1. uncovered (110) face of molybdenum, N atom (in C2H6N; bonded to 2 C, and to 2 Mo of the surface) of the adsorbed product of the step SiMe3* → SiMe2* + Me* (earlier: SiMe3(NMe2) dissociates at its bond to NMe2), adsorption density 0.89 nm⁻²: r²SCAN+rVV10 (remark: the product may have lower forms) bond length N-C 1.47 Å, bond length N-Mo (to the surface) 2.20 Å, height above the adsorbate-free surface's top heavy atom 1.8 Å
2. wet-etch step in which aqueous OH⁻ breaks the Si-O bond of the SiO2 cluster model SiF3-OSiF3, 3 additional explicit H₂O, etchant at 1 mol L⁻¹, associative reaction path: ωB97M-V/SMD//B3LYP-D4 (remark: this method missed its lab check; the change with temperature is unreliable) Gibbs energy barrier at 80 °C (largest rise from the reactants or any minimum reached first) 49.3 kJ/mol, log10 of the Eyring rate per bond in s⁻¹ (80 °C, 1 mol/L of etchant) 5.6
3. non-crystalline In–Ga–Zn oxide with [In]:[Ga]:[Zn] = 3:1:1, O atom (bonded to 1 In, 2 Ga and 1 Zn at 1.87 to 2.36 Å), quenched sample no. 2, free of defects: r²SCAN with semicore states (remark: such values missed their lab check; a learned potential made the glass) quadrupole coupling C_Q of ¹⁷O 2.15 MHz
4. Ge (germanium), Ag_{Ge}: HSE06 (remark: an unsure finite-size correction; spin-orbit coupling matters here, and is left out; less sure for a partly filled d or f shell; this method missed its lab check) transition level above valence band (0/-1) 0.33 eV, transition level below conduction band (0/-1) 0.43 eV [lab value: Ge (Fd-3m): defect level above the valence band = 0.13 eV (for Ag, acceptor, first of three levels), defect level below the conduction band = 0.09 eV (for Ag, acceptor)]
5. Ir(NH2)(g) dissociating to Ir(g) and NH2(g): PBE0-D3(BJ)//ωB97X-D3(BJ) (remark: not checked against measurements) bond dissociation energy at 0 K 3.04 eV
6. non-crystalline InGaZnO4 formed by cooling at 270 kelvin per picosecond, O atom (bonded to 3 Ga; 3.02 Å from the defect) at an O vacancy holding one H (charge +1; as H on metal; the missing O was bonded to 2 In and 1 Ga; nearest metals Ga at 1.5 Å, In at 2.2 Å, In at 2.7 Å, Ga at 3.5 Å and Ga at 3.6 Å): HSE06 on r²SCAN geometries (remark: such values missed their lab check; a learned potential made the glass) quadrupole coupling C_Q of ¹⁷O 7.17 MHz
7. HfSiO4 (I41/amd), vacancy of O, charge +2, atom: Hf with 7 O at 1.99 to 2.27 Å, 2.3 Å from the defect: HSE06 ΔSCF on r²SCAN geometries (remark: such values missed their lab check, which had only other elements; the frozen core may make Hf's shifts 10 to 20% too large) core-level Hf 4f binding-energy shift (relative to the perfect crystal) 0.86 eV
8. the aqueous reaction H7F2N3Si3 (SMILES F[Si]1(F)N[SiH2]N[SiH2]N1) + H2O → SiF2(OH)(NHSiH2NHSiH2NH2), undissociated molecules at 1 mol/L in pure water, no explicit solvent: ωB97M-V/SMD//B3LYP-D4 (remark: checked against only a few measurements) Gibbs energy of reaction at 25 °C -27.5 kJ/mol, electronic energy of reaction -66.2 kJ/mol
9. octamethylcyclotetrasiloxane adsorbed on hydroxylated α-Al2O3(0001), with 15.3 bridging OH per nm², associative (non-dissociative) adsorption at 0.73 nm⁻²: r²SCAN+rVV10 (remark: not checked against measurements) adsorption energy (negative if bound) -1.05 eV
10. [Ta(C4H4O6)(OH)3(H2O)] species in an aqueous medium, distorted octahedral, singlet, ligand bound by 1 alcohol O and 1 carboxyl O, protonated at alcohol O and carboxyl O; ligand, in any protonation state: L-tartrate: ωB97M-V/SMD//B3LYP-D4 with no outer waters HOMO energy -10.215 eV, LUMO energy (may be a diffuse state) 0.641 eV, continuum solvation energy -177.1 kJ/mol, dipole moment 11.58 D
11. a regular O atom near the interface of amorphous Al2O3 on amorphous InGa3Zn2O8, 2.8 Å into the amorphous InGa3Zn2O8 from interface 2, total charge +1, reaction: O-H → H on another O, sought towards the channel's middle: HSE06 (remark: one path at one site in one model; the products have a lower arrangement; not checked against measurements) reverse barrier 0.25 eV, reaction energy (final less initial state) 0.12 eV
12. bare Cu(111), reaction HfCp2Cl2 → Hf(C5H5)2Cl* + Cl* (HfCp2Cl2 = dichlorobis(cyclopentadienyl)hafnium), 0.88 nm² cell: RPBE//r²SCAN+rVV10 (remark: r2SCAN+rVV10 missed its lab check on barriers) activation barrier (from the adsorbed state) 1.41 eV, transition-state energy (relative to the separated reactants) 1.82 eV
13. monoclinic hafnia, W_{Hf}, spin-polarized, total moment 0 μB at charge state +2 and 1 μB at charge state +1: r²SCAN (remark: such values missed their lab check) relaxation energy (charge +2, from the geometry of charge +1) 0.83 eV, Huang Rhys factor (charge +2, from the geometry of charge +1) 15, effective phonon energy (charge +2, along the +2/+1 configuration coordinate) 45 meV, relaxation energy (charge +1, from the geometry of charge +2) 0.86 eV, Huang Rhys factor (charge +1, from the geometry of charge +2) 16, effective phonon energy (charge +1, along the +2/+1 configuration coordinate) 45 meV
14. Gd-substituted wurtzite GaN (16.7% cation-site substitution), (0001) film, +3% biaxial strain, one Ga40Gd8N48 SQS: r²SCAN+rVV10 (remark: not checked against measurements) electromechanical coupling kt² 8.7 %
15. additional H atom in a-MoN, in one cell, at the highest saddle of the easiest endless path, with nearby atoms N 1.39, Mo 1.91, Mo 1.91 Å away, without zero-point energy: PBEsol on rescaled r²SCAN geometries (remark: not checked against measurements; an unconverged hop may be higher; for H in metallic glasses such barriers are mostly above the measured ones; a learned potential made the glass) activation energy of permeation (per atom, from H2 gas) 0.61 eV, activation energy of diffusion 1.21 eV
16. non-crystalline In–Ga–Zn oxide with [In]:[Ga]:[Zn] = 4:1:1, H atom (neighbours Ga at 1.69 Å (which has 4 O), Ga at 1.93 Å (4 O), In at 2.42 Å (5 O); nearest O at 2.60 and 2.64 Å) at an O vacancy holding one H (charge +1; as H on metal; the missing O was bonded to 2 In and 2 Ga; nearest metals Ga at 1.8 Å, Ga at 2.0 Å, In at 2.3 Å, In at 2.4 Å and Ga at 3.4 Å): HSE06 on r²SCAN geometries (remark: such values missed their lab check, which had only other elements; a learned potential made the glass) quadrupole coupling C_Q of ²H 0.057 MHz, field-gradient asymmetry η 0.21